WC gives alpha-PbO2-type GeO<sub>2</sub> (010) (5.4 Å thick film) an ionization potential of 7.57 eV.
LDA gives rhombohedral ScIn<sub>2</sub>GaO<sub>6</sub> (space group R3) an electron effective mass of 0.29 m0.
MACE-MPA-0 (machine-learned potential) gives a neutral vacant Hf site (site 1 of 2) in orthorhombic Hf<sub>3</sub>ZrO<sub>8</sub> (space group Amm2) (supercell size: 24 atoms, reference: pure elements) a formation enthalpy of 16.28 eV.
PBEsol gives trigonal CdZnS<sub>2</sub> (space group P3m1) an a-axis length of 3.940 Å and a c lattice constant of 6.534 Å.
PBEsol predicts that beta-Mg<sub>2</sub>P<sub>2</sub>O<sub>7</sub> (space group C2/m) has an a-axis length of 6.470 Å, a unit cell dimension b of 8.317 Å, a c lattice constant of 4.515 Å, a mass per unit volume of 3.128 g/cm3, a mean distance to the closest neighbouring atom of 1.631 Å and a ∠(a, c) of the conventional cell of 103.5 degrees. In experiments on Mg2P2O7 (monoclinic, P21/c), the density is 3.058 g/cm³.
AM05 predicts that Cl substituting for N in NbN (space group P-3m1) (1 in 18) has an electronic density of states near the Fermi level (within about 0.4 eV) of 0.342 states/eV per atom.
PBE+D3(BJ) gives rhombohedral YBiTe<sub>3</sub> (space group R3m) (at a (0001) biaxial strain of +0.8%) an a-axis length of 4.358 Å and a c lattice constant of 30.53 Å.
PET-OMat-S+D3(BJ) (machine-learned potential) predicts that Sn3S5Se (space group R3) has a K<sub>0</sub> of 28 GPa.